Simulation summary

InOBr [Fddd]; DFT-PBE; theoretical band gap 0.00 eV